With r²SCAN on HSE06 geometries, we obtain for Sc on Hf's site next to W on Hf's site in monoclinic HfO2 [P21/c] (charge -1, spin 1, about C1 symmetry, nucleus: Sc with 7 O at 2.07 to 2.35 Å, part of the defect, 3.25 Å from the atom with the most spin) (remark: not checked against measurements) an eQV_zz/h at the ⁴⁵Sc nucleus of -9.88 MHz.